r2SCAN meta-GGA predicts that the (10-10) surface of GdPdSb in P63mc has a kinetic barrier to dissociation of surface-bound H2 with the r2SCAN meta-GGA of 0.18 eV, a r²SCAN barrier height Eb for dissociative chemisorption of gaseous H2 of 0.04 eV, a r2SCAN dissociative adsorption energy of H2 (adjacent fragments) of -0.25 eV, a r²SCAN transition state energy for dissociative chemisorption of H2 of 0.04 eV and a r2SCAN E_ads(H2, molecular) of -0.14 eV.

r2SCAN meta-GGA predicts that the (011) facet of Er3Cu4Sn4 in Immm, #71 (remark: on (011), nearest to Sn) has a kinetic barrier to dissociation of surface-bound H2 with the r2SCAN meta-GGA of 0.64 eV, a r²SCAN barrier height Eb for dissociative chemisorption of gaseous H2 of 0.38 eV, a r2SCAN dissociative adsorption energy of H2 (adjacent fragments) of 0.13 eV and a r²SCAN transition state energy for dissociative chemisorption of H2 of 0.38 eV.